DFT results

1. permingeatite (Cu<sub>3</sub>SbSe<sub>4</sub>): r2SCAN bulk modulus 65 GPa